First-principles data

crystal  symmetry  theory  remark  result
Rh2AgB  P-3m1  r²SCAN  -  elastic tensor component C<sub>11</sub> 176 GPa; elastic tensor component C<sub>12</sub> 123 GPa; elastic tensor component C<sub>13</sub> 164 GPa; elastic tensor component C<sub>33</sub> 243 GPa; elastic tensor component C<sub>44</sub> 55.3 GPa; elastic tensor component C<sub>14</sub> -4.4 GPa
O9 P2 Te2  Cc, No. 9  r²SCAN  -  elastic tensor component C<sub>44</sub> 44.5 GPa; elastic tensor component C<sub>55</sub> 44.9 GPa; elastic tensor component C<sub>66</sub> 46.8 GPa; elastic tensor component C<sub>15</sub> -17.9 GPa; elastic tensor component C<sub>25</sub> -1.3 GPa; elastic tensor component C<sub>35</sub> -5.6 GPa
ordered MgSe<sub>0.75</sub>S<sub>0.25</sub>  Pmn2<sub>1</sub>, No. 31  r²SCAN+rVV10  -  elastic tensor component C<sub>11</sub> 78.7 GPa; elastic tensor component C<sub>12</sub> 44.8 GPa; elastic tensor component C<sub>13</sub> 38.0 GPa; elastic tensor component C<sub>22</sub> 78.6 GPa; elastic tensor component C<sub>23</sub> 38.1 GPa; elastic tensor component C<sub>33</sub> 79.2 GPa
ZnNiHfO<sub>4</sub> (zinc nickel hafnium oxide)  Imma, No. 74  r²SCAN+U  -  elastic tensor component C<sub>11</sub> 240 GPa; elastic tensor component C<sub>12</sub> 106 GPa; elastic tensor component C<sub>13</sub> 134 GPa; elastic tensor component C<sub>22</sub> 355 GPa; elastic tensor component C<sub>23</sub> 128 GPa; elastic tensor component C<sub>33</sub> 209 GPa
CoNi2AuN  P4/mmm  r²SCAN  -  elastic tensor component C<sub>11</sub> 330 GPa; elastic tensor component C<sub>12</sub> 152 GPa; elastic tensor component C<sub>13</sub> 147 GPa; elastic tensor component C<sub>33</sub> 394 GPa; elastic tensor component C<sub>44</sub> 73.1 GPa; elastic tensor component C<sub>66</sub> 48.9 GPa
SrPd3CuB  P6/mmm  r²SCAN  -  elastic tensor component C<sub>11</sub> 202 GPa; elastic tensor component C<sub>12</sub> 86.7 GPa; elastic tensor component C<sub>13</sub> 69.6 GPa; elastic tensor component C<sub>33</sub> 220 GPa; elastic tensor component C<sub>44</sub> 41.7 GPa
Ba1 Ge1 O6 Ru1  P312, No. 149  r²SCAN  elastically unstable  elastic tensor component C<sub>11</sub> 186 GPa; elastic tensor component C<sub>12</sub> 133 GPa; elastic tensor component C<sub>13</sub> 53.3 GPa; elastic tensor component C<sub>33</sub> 114 GPa; elastic tensor component C<sub>44</sub> 30.6 GPa; elastic tensor component C<sub>15</sub> 26.5 GPa
Ba(OH)I·4H<sub>2</sub>O  P-1, No. 2  r²SCAN+rVV10  -  elastic tensor component C<sub>24</sub> 0.4 GPa; elastic tensor component C<sub>25</sub> 1.2 GPa; elastic tensor component C<sub>26</sub> -1.1 GPa; elastic tensor component C<sub>34</sub> 0.7 GPa; elastic tensor component C<sub>35</sub> 2.2 GPa; elastic tensor component C<sub>36</sub> -1.7 GPa
intermetallic La<sub>8</sub>Sc<sub>2</sub>In  C2/m, No. 12  r²SCAN  -  elastic tensor component C<sub>46</sub> -0.4 GPa
Gd<sub>2</sub>O<sub>2</sub>Te (gadolinium oxytelluride)  I4/mmm, No. 139  r²SCAN  -  elastic tensor component C<sub>11</sub> 186 GPa; elastic tensor component C<sub>12</sub> 44.2 GPa; elastic tensor component C<sub>13</sub> 41.3 GPa; elastic tensor component C<sub>33</sub> 129 GPa; elastic tensor component C<sub>44</sub> 22.7 GPa; elastic tensor component C<sub>66</sub> 61.2 GPa
SrCa<sub>2</sub>V<sub>2</sub>O<sub>8</sub> (strontium calcium vanadium oxide)  R-3, No. 148  r²SCAN  -  elastic tensor component C<sub>15</sub> -3.2 GPa
intermetallic Y<sub>3</sub>Zn<sub>7</sub>Ga<sub>4</sub>  C2/m, No. 12  r²SCAN  -  elastic tensor component C<sub>44</sub> 67.6 GPa; elastic tensor component C<sub>55</sub> 42.7 GPa; elastic tensor component C<sub>66</sub> 65.8 GPa; elastic tensor component C<sub>15</sub> 0.2 GPa; elastic tensor component C<sub>25</sub> -18.1 GPa; elastic tensor component C<sub>35</sub> 18.4 GPa